| Crystal | Symmetry | Method | Remark | Highest phonon wavenumber at q = 0 (without LO–TO splitting) [cm⁻¹] |
|---|---|---|---|---|
| B2NP | Pmc21 | PBEsol | without LO-TO splitting | 956 |
| BaMgY2O5 | Immm | SevenNet-0 (machine-learned potential) | without LO-TO splitting | 780 |
| Sc2Al3Ge2 | C2/m | MACE-MPA-0 (machine-learned potential) | without LO-TO splitting | 307 |
| Zr2MoGe6 | C222 | PET-OMAD-S (machine-learned potential) | without LO-TO splitting | 260 |
| PtPd8Sn2 | Immm | PBEsol | without LO-TO splitting | 211 |
| Co3Pt4Cu | P4/mmm | MACE-MPA-0 (machine-learned potential) | without LO-TO splitting | 224 |
| SrGaBi | Pnma | PBEsol | without LO-TO splitting | 187 |
| Ba2SbSnP | P21/m | PET-OMat-S (machine-learned potential) | doubtful: it relaxed to a cell whose proportions differ from the given one's by over 8%; without LO-TO splitting | 298 |